Computed values

isolated system of one neutral oxygen atom and one neutral vanadium atom, lowest-energy state found, zero impact parameter, as a function of c.m. collision energy by scalar-relativistic LDA (remark: not checked against measurements) -> classical turning point at 1 eV 1.146 Å, classical turning point at 3 eV 1.117 Å, classical turning point at 10 eV 1.037 Å, classical turning point at 30 eV 0.904 Å, classical turning point at 100 eV 0.721 Å, classical turning point at 300 eV 0.552 Å
isolated system of one neutral cobalt atom and one neutral nickel atom, lowest-energy state found, zero impact parameter, as a function of c.m. collision energy by scalar-relativistic Hartree-Fock (remark: not checked against measurements) -> classical turning point at 3 eV 1.967 Å, classical turning point at 10 eV 1.541 Å, classical turning point at 30 eV 1.230 Å, classical turning point at 100 eV 0.948 Å, classical turning point at 300 eV 0.723 Å, classical turning point at 1000 eV 0.523 Å
isolated system of one neutral germanium atom and one neutral thallium atom, lowest-energy state found, zero impact parameter, as a function of c.m. collision energy by scalar-relativistic Hartree-Fock (remark: not checked against measurements) -> classical turning point at 300 eV 0.935 Å, classical turning point at 1000 eV 0.688 Å, classical turning point at 3000 eV 0.506 Å
isolated system of one neutral potassium atom and one neutral thallium atom, lowest-energy state found, zero impact parameter, as a function of c.m. collision energy by scalar-relativistic r2SCAN (remark: not checked against measurements) -> classical turning point at 300 eV 0.880 Å, classical turning point at 1000 eV 0.637 Å, classical turning point at 3000 eV 0.4465 Å
isolated system of one neutral manganese atom and one neutral yttrium atom, lowest-energy state found, zero impact parameter, as a function of c.m. collision energy by scalar-relativistic CCSD(T) (remark: not checked against measurements; less sure, as one determinant describes the pair poorly) -> classical turning point at 1 eV 2.059 Å, classical turning point at 3 eV 1.740 Å
isolated system of one neutral bromine atom and one neutral cesium atom, lowest-energy state found, zero impact parameter, as a function of c.m. collision energy by scalar-relativistic Hartree-Fock (remark: not checked against measurements) -> classical turning point at 1 eV 2.284 Å, classical turning point at 3 eV 2.169 Å, classical turning point at 10 eV 1.929 Å, classical turning point at 30 eV 1.613 Å, classical turning point at 100 eV 1.257 Å, classical turning point at 300 eV 0.955 Å
an isolated pair of neutral S and Te atoms, lowest electronic state found, head-on collision, by centre-of-mass energy by scalar-relativistic Hartree-Fock (remark: not checked against measurements; the basis may hold a barely bound electron too tightly) -> classical turning point at 3000 eV 0.3904 Å
an isolated pair of neutral Co and Xe atoms, lowest electronic state found, head-on collision, by centre-of-mass energy by scalar-relativistic r2SCAN (remark: not checked against measurements) -> classical turning point at 300 eV 0.868 Å, classical turning point at 1000 eV 0.627 Å, classical turning point at 3000 eV 0.4509 Å
isolated system of one neutral tin atom and one neutral lead atom, lowest-energy state found, zero impact parameter, as a function of c.m. collision energy by scalar-relativistic r2SCAN (remark: not checked against measurements; lacks spin-orbit coupling, which matters here) -> classical turning point at 1 eV 2.113 Å, classical turning point at 3 eV 2.004 Å, classical turning point at 10 eV 1.797 Å, classical turning point at 30 eV 1.561 Å, classical turning point at 100 eV 1.285 Å
isolated system of one neutral beryllium atom and one neutral rhenium atom, lowest-energy state found, zero impact parameter, as a function of c.m. collision energy by scalar-relativistic CCSD(T) (remark: not checked against measurements) -> classical turning point at 300 eV 0.581 Å, classical turning point at 1000 eV 0.3879 Å, classical turning point at 3000 eV 0.2481 Å
an isolated pair of neutral Kr and Pt atoms, lowest electronic state found, head-on collision, by centre-of-mass energy by scalar-relativistic CCSD(T) (remark: not checked against measurements) -> classical turning point at 300 eV 0.945 Å, classical turning point at 1000 eV 0.701 Å, classical turning point at 3000 eV 0.514 Å
He + He system (two neutral atoms in free space), lowest-energy state found, zero impact parameter, as a function of c.m. collision energy by scalar-relativistic LDA (remark: the same calculation in r2SCAN missed its lab check on noble gases' repulsion below 80 eV) -> classical turning point at 1 eV 1.301 Å, classical turning point at 3 eV 1.049 Å, classical turning point at 10 eV 0.751 Å, classical turning point at 30 eV 0.4663 Å, classical turning point at 100 eV 0.2319 Å, classical turning point at 300 eV 0.1159 Å
isolated system of one neutral chlorine atom and one neutral platinum atom, lowest-energy state found, zero impact parameter, as a function of c.m. collision energy by scalar-relativistic r2SCAN (remark: not checked against measurements) -> classical turning point at 300 eV 0.836 Å, classical turning point at 1000 eV 0.603 Å, classical turning point at 3000 eV 0.4253 Å
an isolated pair of neutral Ne and Na atoms, lowest electronic state found, head-on collision, by centre-of-mass energy by scalar-relativistic CCSD(T) (remark: not checked against measurements) -> classical turning point at 1 eV 1.761 Å, classical turning point at 3 eV 1.510 Å, classical turning point at 10 eV 1.256 Å, classical turning point at 30 eV 1.032 Å, classical turning point at 100 eV 0.746 Å, classical turning point at 300 eV 0.4976 Å
isolated system of one neutral fluorine atom and one neutral thallium atom, lowest-energy state found, zero impact parameter, as a function of c.m. collision energy by scalar-relativistic r2SCAN (remark: not checked against measurements; lacks spin-orbit coupling, which matters here) -> classical turning point at 1 eV 1.542 Å, classical turning point at 3 eV 1.494 Å, classical turning point at 10 eV 1.379 Å, classical turning point at 30 eV 1.210 Å, classical turning point at 100 eV 0.967 Å
isolated system of one neutral beryllium atom and one neutral nitrogen atom, lowest-energy state found, zero impact parameter, as a function of c.m. collision energy by scalar-relativistic PBE0 (remark: not checked against measurements) -> classical turning point at 1 eV 1.127 Å, classical turning point at 3 eV 1.050 Å, classical turning point at 10 eV 0.912 Å, classical turning point at 30 eV 0.732 Å, classical turning point at 100 eV 0.4733 Å, classical turning point at 300 eV 0.3049 Å
isolated system of one neutral nitrogen atom and one neutral antimony atom, lowest-energy state found, zero impact parameter, as a function of c.m. collision energy by scalar-relativistic CCSD(T) (remark: not checked against measurements) -> classical turning point at 1000 eV 0.4528 Å, classical turning point at 3000 eV 0.2891 Å
an isolated pair of neutral He and Ir atoms, lowest electronic state found, head-on collision, by centre-of-mass energy by scalar-relativistic Hartree-Fock (remark: not checked against measurements) -> classical turning point at 300 eV 0.4757 Å, classical turning point at 1000 eV 0.3016 Å, classical turning point at 3000 eV 0.1847 Å
isolated system of one neutral potassium atom and one neutral lutetium atom, lowest-energy state found, zero impact parameter, as a function of c.m. collision energy by scalar-relativistic PBE0 (remark: not checked against measurements) -> classical turning point at 1 eV 2.505 Å, classical turning point at 3 eV 2.138 Å, classical turning point at 10 eV 1.743 Å, classical turning point at 30 eV 1.412 Å, classical turning point at 100 eV 1.084 Å, classical turning point at 300 eV 0.832 Å
isolated system of one neutral helium atom and one neutral lithium atom, lowest-energy state found, zero impact parameter, as a function of c.m. collision energy by scalar-relativistic LDA (remark: not checked against measurements) -> classical turning point at 1 eV 1.259 Å, classical turning point at 3 eV 1.013 Å, classical turning point at 10 eV 0.763 Å, classical turning point at 30 eV 0.537 Å, classical turning point at 100 eV 0.301 Å, classical turning point at 300 eV 0.1512 Å
isolated system of one neutral silicon atom and one neutral osmium atom, lowest-energy state found, zero impact parameter, as a function of c.m. collision energy by scalar-relativistic MP2 (remark: not checked against measurements; lacks spin-orbit coupling, which matters here) -> classical turning point at 1 eV 1.641 Å, classical turning point at 3 eV 1.588 Å, classical turning point at 10 eV 1.464 Å, classical turning point at 30 eV 1.278 Å, classical turning point at 100 eV 1.030 Å, classical turning point at 300 eV 0.801 Å
an isolated pair of neutral He and Te atoms, lowest electronic state found, head-on collision, by centre-of-mass energy by scalar-relativistic CCSD(T) (remark: not checked against measurements) -> classical turning point at 1000 eV 0.2873 Å, classical turning point at 3000 eV 0.1642 Å
isolated system of one neutral aluminum atom and one neutral bismuth atom, lowest-energy state found, zero impact parameter, as a function of c.m. collision energy by scalar-relativistic Hartree-Fock (remark: not checked against measurements) -> classical turning point at 300 eV 0.834 Å, classical turning point at 1000 eV 0.585 Å, classical turning point at 3000 eV 0.4047 Å
isolated system of one neutral helium atom and one neutral cesium atom, lowest-energy state found, zero impact parameter, as a function of c.m. collision energy by scalar-relativistic MP2 (remark: not checked against measurements) -> classical turning point at 1000 eV 0.2943 Å, classical turning point at 3000 eV 0.1701 Å